Formula	Symmetry	Theory	Remark	Energy of mixing from CaZrGeO5 and CaZrPbO5 in the P-1 structure [meV/atom]
Ca2Zr2PbGeO10	P1	AM05	doubtful: it includes the strain energy of another functional's geometry	17.46